Simulation summary

## Ta5BGe3 (P63/mcm)
HSE03 results
mean density of states in a window of roughly ±0.4 eV centred on EF: 0.367 states/eV per atom

## V2Ir3Zn (P4/mmm), Au substituting for Zn, 1 in 4
rev-vdW-DF2 results
mean density of states in a window of roughly ±0.4 eV centred on EF: 0.904 states/eV per atom

## IrPtCo6Si4 (Pm)
DFT-PBEsol results
mean density of states in a window of roughly ±0.4 eV centred on EF: 0.843 states/eV per atom
DOS spin polarization near EF: -12.69 %
maximum local spin moment: 0.646 μB
energy of mixing ΔE_mix (reference states: IrCo3Si2 and PtCo3Si2, both in space group Pmc21): 2.360 meV atom⁻¹

## C15 ZrCo2 (Fd-3m)
DFT-HSE06 results
mean density of states in a window of roughly ±0.4 eV centred on EF: 0.821 states/eV per atom